- Hg5Zn3S7Se (space group P3m1), -1% biaxial strain in the (11-20) plane: DFT (PBE) mean atomic volume 24.6 Å³ per atom